Compound & Space group & System & Theory & Mean nearest-neighbor separation [Å] & Film thickness (nucleus to nucleus) [Å] & Shortest interatomic contact [Å] \\
\hline
Ti3Co2NiSi3 & Amm2 & (110) surface, 7.0 Å film & PBE & 2.323 & 6.536 & 2.229 \\